Computed values

| Crystal | Space group | Method | Electronic permittivity by r2SCAN |
|---|---|---|---|
| monoclinic ordered Ga0.5Al0.5GeTe | P21/m, no. 11 | DFT (r2SCAN) | 9.24 |